Computed values

With DFT (r2SCAN), we obtain for Y₄CoRh (space group C2/c) a site moments (Co) of -1.12 μB and a site moments (Rh) of 0.06 μB. With r²SCAN+U, we obtain for RbNa₂CeCl₆ (space group R3) a site moments (Ce) of 0.99 μB. With DFT (r2SCAN), we obtain for Fr3PuF7 (space group Cm) a site moments (Pu) of 3.52 μB. Calculations on Rb₄VSe₄ (space group P4₂/nmc) with r²SCAN+rVV10 yield a site moments (V) of 0.98 μB. Calculations on Sc₁₂MgNi₆ (space group Im3̄) with DFT (r2SCAN) yield a site moments (Sc) of 0.06 μB, a site moments (Mg) of 0.05 μB and a site moments (Ni) of 0.05 μB. With DFT (r2SCAN), we obtain for LaMg₃Ni₈ (space group R3m) a site moments (La) of -0.05 μB. With r²SCAN+U, we obtain for NaTiP2O7 (space group P21/c) a site moments (Ti) of 0.73 μB. Calculations on AlRhO₂ (space group R3̄m) with DFT (r2SCAN) yield a site moments (Rh) of 0.29 μB. Calculations on C₇H₅FeNO₅ (space group P2₁/c) with r²SCAN+rVV10 yield a site moments (Fe) of 3.51 μB. Calculations on CoMn₂O₆ (space group Cmce) with r²SCAN+U+rVV10 yield a site moments (Co) of 1.17 μB and a site moments (Mn) of 2.68 μB. Calculations on NiPd5Ga2 (space group Pbam) with DFT (r2SCAN) yield a site moments (Ni) of 1.01 μB. Calculations on TlBiMnF₆ (space group P3̄1c) with r²SCAN+U yield a site moments (Mn) of 4.27 μB.